Simulation summary

* InGaZnO4 (amorphous), In atom (bonded to 6 O; 3.94 Å from the defect) at an O vacancy holding one H (charge +1; as H on metal; the missing O was bonded to 1 In, 2 Ga and 1 Zn; nearest metals Zn at 2.0 Å, Ga at 2.2 Å, In at 2.3 Å, Zn at 3.3 Å and Ga at 3.4 Å): LAK on r2SCAN geometries (remark: such values missed their lab check, which had only other elements; a learned potential made the glass; includes a lasting rearrangement of the glass) ¹¹⁵In nuclear quadrupole coupling constant (C_Q) -185 MHz
* amorphous In-Ga-O with In:Ga = 3:1, In atom (bonded to 4 O; 3.08 Å from the defect) at an O vacancy holding one H (charge -1; as H on metal; the missing O was bonded to 3 In and 1 Ga; nearest metals In at 2.1 Å, Ga at 2.2 Å, In at 2.5 Å, In at 2.7 Å and In at 3.7 Å): r2SCAN (remark: such values missed their lab check, which had only other elements; a learned potential made the glass; it may ionize in a larger cell; metals trap two of the electrons, and in HSE06 such forms are almost never as stable as charge +1) ¹¹⁵In nuclear quadrupole coupling constant (C_Q) -232 MHz, electric field gradient asymmetry parameter 0.47